How well do first-principles methods describe Cs2TiTa6O18 (P-3m1)?

Density
- calculated, DFT-r2SCAN: 6.91 g/cm³
- lab: 6.93 g/cm³ (powder)